Simulation summary

When an O vacancy near the interface of SiO2 on the polar faces of 4H-SiC (2.6 Å into the amorphous SiO2 from interface 1, the Si face, (0001), of 4H-SiC against SiO2) is calculated with HISS (remark: one site in one model; a metastable level in HSE06; the carrier is trapped on other atoms nearby; the same calculation in HSE06 missed its lab check), the ε(+2/+1) − E_VBM, 4H-SiC is 1.38 eV and the ε(+1/0) − E_VBM, 4H-SiC is 0.56 eV.